Calculated properties

[r2SCAN+rVV10] Hg1 Se2 Zn1 (Cm): valence-band separation Ev1 − Ev2 = 0.02 eV
[r2SCAN] La1 Pd1 Rh1 Sn2 (P4/nmm): La 5d orbital occupancy per atom = 2.0, occupied La 5d band center relative to the Fermi level = -2.35 eV, La 4f orbital occupancy per atom = 0.2, occupied La 4f band center relative to the Fermi level = -1.76 eV, Rh 4d orbital occupancy per atom = 8.4, occupied Rh 4d band center relative to the Fermi level = -2.52 eV
[r2SCAN] Sc3In3TiS8 (R-3m): interband ε2 at 3 eV = 9.1, interband ε2 at 5 eV = 11
[r2SCAN] GdCdSn2 (P4/mmm): σ_abs/V for a small spherical nanoparticle in water at λ = 400–700 nm = 15 μm²/μm³, σ_abs/V for a small spherical nanoparticle in water at λ = 700–1350 nm = 3.7 μm²/μm³
[r2SCAN] LaCo2As2 (P4/nmm): wavelength of the dip in R(λ) = 510 nm, reflectivity at the dip = 37 %
[r2SCAN] Ag2 Mg1 Y2 (P4/mbm): optical dielectric constant (real part, 633 nm) = -5.8, imaginary part of the dielectric function at 633 nm = 13
[r2SCAN] Cs2 F10 H4 Ir1 (P21/c): Vzz at the Cs nucleus = 2.74 ×10²¹ V/m², EFG asymmetry parameter η at the Cs site = 0.05, magnitude of e²qQ/h at the Cs site = 0.227 MHz, highest NQR transition frequency for Cs = 0.049 MHz
[r2SCAN+U+rVV10 shifted to the HSE06 gap] MgV2Cl6 (C2/m): refractive index at 589 nm in a direction 30° from the a axis = 1.79, n (λ = 589 nm, E at 45° to c) = 1.85, RI (λ = 589 nm, close to the ac-plane normal) = 1.86